First-principles data

amorphous Hf90Al10 oxide by DFT (r2SCAN) (remark: a learned potential made the glass) → static dielectric constant 17.8